{"formula": "one Na atom on unsupported 1H-MoS2 monolayer at 2% biaxial tensile strain with a closest pair of S vacancies split between the two faces", "xc": "HSE06+rVV10 on r2SCAN+rVV10 geometries", "remark": "not checked against measurements", "activation energy for penetration of the sheet from the site where it lands [eV]": 4.01}
{"formula": "one Cu atom on free-standing graphene with a Stone-Wales defect", "xc": "RPBE on r2SCAN+rVV10 geometries", "remark": "not checked against measurements", "activation energy for penetration of the sheet from the site where it lands [eV]": 4.72}
{"formula": "one Pt atom on free-standing monolayer 1H-TaS2 with two S vacancies, one in each face and as close as they can be", "xc": "rev-vdW-DF2", "remark": "not checked against measurements; leaving the opening costs more", "activation energy for penetration of the sheet from the site where it lands [eV]": 1.07}
{"formula": "isolated Nb atom on substrate-free 1H-NbS2 single layer with a through-thickness S divacancy, one S atom missing from each face at the same lateral site", "xc": "rev-vdW-DF2", "remark": "not checked against measurements; a trap on the path costs more to leave", "activation energy for penetration of the sheet from the site where it lands [eV]": 1.51}
{"formula": "single Nb adatom on a free-standing h-BN monolayer containing a single N vacancy", "xc": "HSE06+rVV10 on r2SCAN+rVV10 geometries", "remark": "not checked against measurements; a trap on the path costs more to leave", "ΔE‡ for downward passage through the sheet, relative to the landing site on the upper face [eV]": 2.86, "penetration barrier from below, relative to the landing site [eV]": 2.85}
{"formula": "single Ti adatom on a free-standing h-BN monolayer containing a single N vacancy", "xc": "RPBE on r2SCAN+rVV10 geometries", "remark": "not checked against measurements; a trap on the path costs more to leave", "ΔE‡ for downward passage through the sheet, relative to the landing site on the upper face [eV]": 1.88, "penetration barrier from below, relative to the landing site [eV]": 1.88}
{"formula": "one Pt atom on free-standing graphene with a six-atom hole (one ring) whose 6 rim atoms are replaced by O", "xc": "r2SCAN+rVV10", "remark": "not checked against measurements", "activation energy for penetration of the sheet from the site where it lands [eV]": 2.04}
{"formula": "single Bi atom on freestanding GaS monolayer with one S vacancy in the top S layer", "xc": "RPBE on r2SCAN+rVV10 geometries", "remark": "not checked against measurements; may not be converged", "ΔE‡ for downward passage through the sheet, relative to the landing site on the upper face [eV]": 3.74, "penetration barrier from below, relative to the landing site [eV]": 2.12}
{"formula": "one Ti atom on free-standing monolayer 1H-MoSe2 with O in place of one Se of the upper face", "xc": "r2SCAN+rVV10", "remark": "not checked against measurements; from below, a trap on the path costs more to leave; assumes that the spin changes freely", "ΔE‡ for downward passage through the sheet, relative to the landing site on the upper face [eV]": 1.28, "penetration barrier from below, relative to the landing site [eV]": 0.40}
{"formula": "lone Al adatom on a suspended h-BN sheet, one layer thick, with a tetravacancy of one N and its three neighbours, its 6 edge atoms replaced by O", "xc": "RPBE on r2SCAN+rVV10 geometries", "remark": "not checked against measurements", "activation energy for penetration of the sheet from the site where it lands [eV]": 0.84}
{"formula": "K adatom on a free-standing 1T-TiS2 monolayer with a nearest-neighbour S divacancy across the layer, one vacancy in the top and one in the bottom face", "xc": "rev-vdW-DF2 on r2SCAN+rVV10 geometries", "remark": "not checked against measurements; the empty opening is metastable", "activation energy for penetration of the sheet from the site where it lands [eV]": 2.21}
{"formula": "single gallium adatom on suspended monolayer MoS2 (1H polytype) without defects", "xc": "RPBE on r2SCAN+rVV10 geometries", "remark": "not checked against measurements", "activation energy for penetration of the sheet from the site where it lands [eV]": 5.40}
{"formula": "one W atom on unsupported 1H-MoS2 monolayer at 6% biaxial tensile strain with a closest pair of S vacancies split between the two faces", "xc": "RPBE on r2SCAN+rVV10 geometries", "remark": "not checked against measurements", "activation energy for penetration of the sheet from the site where it lands [eV]": 1.33}
{"formula": "one Ni atom on free-standing monolayer 1H-WSe2 with two neighbouring Se vacancies in the upper face", "xc": "HSE06+rVV10 on r2SCAN+rVV10 geometries", "remark": "not checked against measurements", "ΔE‡ for downward passage through the sheet, relative to the landing site on the upper face [eV]": 3.24, "penetration barrier from below, relative to the landing site [eV]": 1.46}
{"formula": "single Ru atom on freestanding monolayer h-BN with a tetravacancy (one B and its three nearest neighbours missing)", "xc": "r2SCAN+rVV10", "remark": "not checked against measurements; the atom falls into the opening, which then holds it; leaving the opening costs more", "activation energy for penetration of the sheet from the site where it lands [eV]": 0.00}
{"formula": "one Sr atom on free-standing graphene with a single C vacancy", "xc": "rev-vdW-DF2 on r2SCAN+rVV10 geometries", "remark": "not checked against measurements", "activation energy for penetration of the sheet from the site where it lands [eV]": 7.06}
{"formula": "one Cu atom on defective free-standing monolayer 1H-MoS2 (a single V_S in the upper face) under 2% biaxial tension", "xc": "RPBE on r2SCAN+rVV10 geometries", "remark": "not checked against measurements", "ΔE‡ for downward passage through the sheet, relative to the landing site on the upper face [eV]": 4.02, "penetration barrier from below, relative to the landing site [eV]": 2.95}
{"formula": "Zn adatom on a free-standing 1T-SnS2 monolayer with a nearest-neighbour S divacancy across the layer, one vacancy in the top and one in the bottom face", "xc": "HSE06+rVV10 on r2SCAN+rVV10 geometries", "remark": "not checked against measurements", "activation energy for penetration of the sheet from the site where it lands [eV]": 0.51}
{"formula": "one Ti atom on free-standing single-layer 1H-MoS2 with a lone substitutional Re on one Mo position", "xc": "r2SCAN+rVV10", "remark": "not checked against measurements", "activation energy for penetration of the sheet from the site where it lands [eV]": 1.57}
{"formula": "single hafnium adatom on suspended monolayer WSe2 (1H polytype) without defects", "xc": "RPBE on r2SCAN+rVV10 geometries", "remark": "not checked against measurements; a trap on the path costs more to leave; the highest hop lies on one face, not in the crossing; assumes that the spin changes freely", "activation energy for penetration of the sheet from the site where it lands [eV]": 0.40}
{"formula": "Mn (single atom) / free-standing pristine 1L 1T-HfSe2", "xc": "r2SCAN+rVV10", "remark": "not checked against measurements", "activation energy for penetration of the sheet from the site where it lands [eV]": 2.15}
{"formula": "lone Y adatom on a suspended h-BN sheet, one layer thick, with a tetravacancy of one N and its three neighbours, its 6 edge atoms replaced by O", "xc": "RPBE on r2SCAN+rVV10 geometries", "remark": "not checked against measurements; leaving the opening costs more", "activation energy for penetration of the sheet from the site where it lands [eV]": 0.25}
{"formula": "single Mn adatom on free-standing pristine monolayer h-BN under 4% biaxial tensile strain", "xc": "HSE06+rVV10 on r2SCAN+rVV10 geometries", "remark": "not checked against measurements; assumes that the spin changes freely", "activation energy for penetration of the sheet from the site where it lands [eV]": 5.52}
{"formula": "one Hf atom on free-standing graphene with a divacancy whose 4 rim atoms are replaced by O", "xc": "RPBE on r2SCAN+rVV10 geometries", "remark": "not checked against measurements; leaving the opening costs more", "activation energy for penetration of the sheet from the site where it lands [eV]": 1.20}
{"formula": "one Na atom on free-standing graphene with a divacancy whose 4 rim atoms are replaced by O", "xc": "r2SCAN+rVV10", "remark": "not checked against measurements", "activation energy for penetration of the sheet from the site where it lands [eV]": 0.97}
{"formula": "single strontium adatom on suspended monolayer MoTe2 (1H polytype) without defects", "xc": "r2SCAN+rVV10", "remark": "not checked against measurements; assumes that the spin changes freely", "activation energy for penetration of the sheet from the site where it lands [eV]": 2.94}
{"formula": "single Ga atom on freestanding 1T-HfSe2 monolayer with one Se vacancy in the top Se layer", "xc": "r2SCAN+rVV10", "remark": "not checked against measurements; assumes that the spin changes freely", "ΔE‡ for downward passage through the sheet, relative to the landing site on the upper face [eV]": 2.10, "penetration barrier from below, relative to the landing site [eV]": 1.77}
{"formula": "one Mo atom on free-standing nanoporous graphene with a H-terminated one-ring pore (6 C atoms removed, 6 rim atoms each bonded to one H)", "xc": "r2SCAN+rVV10", "remark": "not checked against measurements; assumes that the spin changes freely", "activation energy for penetration of the sheet from the site where it lands [eV]": 2.98}
{"formula": "lone Cr atom on a free-standing graphene membrane with a 21.8° tilt grain boundary consisting of pentagons and heptagons", "xc": "r2SCAN+rVV10", "remark": "not checked against measurements", "activation energy for penetration of the sheet from the site where it lands [eV]": 5.36}
{"formula": "one K atom on free-standing monolayer 1H-WSe2 with O in place of one Se of the upper face", "xc": "r2SCAN+rVV10", "remark": "not checked against measurements", "ΔE‡ for downward passage through the sheet, relative to the landing site on the upper face [eV]": 8.09, "penetration barrier from below, relative to the landing site [eV]": 7.48}
{"formula": "Co (single atom) / free-standing pristine 1L 1T-SnS2", "xc": "r2SCAN+rVV10", "remark": "not checked against measurements", "activation energy for penetration of the sheet from the site where it lands [eV]": 2.18}
{"formula": "single Sn atom on freestanding 1T-ZrS2 monolayer with one S vacancy in the top S layer", "xc": "rev-vdW-DF2 on r2SCAN+rVV10 geometries", "remark": "not checked against measurements; assumes that the spin changes freely", "ΔE‡ for downward passage through the sheet, relative to the landing site on the upper face [eV]": 3.19, "penetration barrier from below, relative to the landing site [eV]": 2.48}